Formula  Space group  System  Functional  Remark  Average transverse strain [%]
sigma-phase Ta2Al  -  +1% uniaxial strain along [110]  PBEsol  -  -0.256
rutile-type SiO2  -  -1.2% uniaxial strain along [110]  PBEsol  -  0.128
NaLaW2O8  I-4  +1% uniaxial strain along [001]  PBE  -  -0.212
α-LiAlO2  R-3m  +1% uniaxial strain along [0001]  PBEsol  -  -0.059
LiInO2  No. 166  +1.5% uniaxial strain along [0001]  PBEsol  -  -0.183
TiW3C2N2  No. 156  -0.8% uniaxial strain along [1-100]  PBEsol  -  0.197
ordered W0.125Mo0.875N  No. 187  -3% uniaxial strain along [1-100]  PBEsol  -  0.746
Al2O3  No. 160  +2.4% uniaxial strain along [0001]  PBE  -  -0.346
O3-LiCoO2  -  +1.5% uniaxial strain along [0001]  PBEsol  -  -0.225
GaBAsP  R3m  +1.5% uniaxial strain along [1-100]  r²SCAN+rVV10  -  -0.258
TaNbN2  P321  -0.75% uniaxial strain along [1-100]  PBEsol  -  0.195
ordered Ta0.5Nb0.5S2  No. 164  +1.2% uniaxial strain along [1-100]  PBE+D3(BJ)  -  -0.210
LaBiO3  No. 161  -1% uniaxial strain along [0001]  PBEsol  -  0.212
anatase TiO2  -  +2% uniaxial strain along [001]  LDA  -  -0.575
ordered Ge1.5Si1.5N4  No. 146  +1.5% uniaxial strain along [0001]  PBEsol  -  -0.296
W2MoCrN4  No. 164  -0.75% uniaxial strain along [11-20]  PBEsol  doubtful  0.174
Sr2RuTaO6  No. 123  +2.25% uniaxial strain along [110]  PBEsol  -  -0.695
SnSiC2  P63mc  +1.5% uniaxial strain along [11-20]  PBEsol  -  -0.291
InGa3N4  P3m1  -1.6% uniaxial strain along [0001]  PBE  -  0.364
MnCoPd3Ni3  P-4m2  -2% uniaxial strain along [001]  PBEsol  -  0.786
LuZn3PAs2  P-6m2  -1% uniaxial strain along [0001]  LDA  -  0.105
ordered Mg0.25Cd0.25Zn0.5S  No. 156  +0.75% uniaxial strain along [11-20]  PBE  -  -0.249
La4MgOS6  No. 186  +3% uniaxial strain along [0001]  PBE  -  -0.728
Ti2CN  No. 166  +4.5% uniaxial strain along [1-100]  PBE  -  -0.871
tetragonal K2SnCl6  -  -1.5% uniaxial strain along [001]  r2SCAN  -  0.562
LiAg2  No. 189  -3.6% uniaxial strain along [1-100]  PBE  -  1.186
Al2AsP  P-4m2  -1% uniaxial strain along [110]  PBE  -  0.330
tetragonal SrRuO3  No. 140  -1.2% uniaxial strain along [110]  LDA  -  0.397
VWCN  R3m  -1% uniaxial strain along [0001]  r2SCAN  -  0.246
anti-Ruddlesden-Popper Ba4Sb2O  -  -3% uniaxial strain along [110]  r2SCAN  -  0.781
CoPd  P3m1  -2.4% uniaxial strain along [0001]  PBE  -  0.715
Ir6Pt  No. 166  +0.5% uniaxial strain along [0001]  PBE  -  -0.113